| Crystal | Space group | Case | Functional | A({0001})/A_total from the Wulff construction [%] |
|---|---|---|---|---|
| Na₂O₉Ti₄ | P-3c1, no. 165 | face: (0 0 1) | r2SCAN | 42 |